{"compound": "amorphous GaZnO_x (Ga/Zn = 5/1)", "system": "O atom (bonded to 3 Ga; 2.65 Å from the defect) at an O vacancy (charge 0; the missing O was bonded to 3 Ga; nearest metals Ga at 1.4 Å, Ga at 1.6 Å, Ga at 2.0 Å, Ga at 2.8 Å and Zn at 3.1 Å)", "method": "r²SCAN", "remark": "not checked against measurements; a learned potential made the glass; with the core hole its sign may differ", "initial-state O 1s core-level binding energy shift relative to the O average in the defect-free film [eV]": 0.05, "initial-state oxygen 1s core-electron binding energy minus that of the same atom without the defect [eV]": -0.08}
{"compound": "amorphous InGaO_x (In/Ga = 3/1)", "system": "O atom (bonded to 3 In and 1 Ga; 3.03 Å from the defect) at an O vacancy (charge +2; the missing O was bonded to 2 In and 1 Ga; nearest metals Ga at 2.1 Å, In at 2.5 Å, In at 2.7 Å, In at 3.1 Å and In at 3.2 Å)", "method": "r²SCAN", "remark": "not checked against measurements; a learned potential made the glass; without the cell's charged background, about 0.2 eV higher per unit of positive charge; with the core hole its sign may differ", "initial-state O 1s core-level binding energy shift relative to the O average in the defect-free film [eV]": 0.40, "initial-state oxygen 1s core-electron binding energy minus that of the same atom without the defect [eV]": 0.18}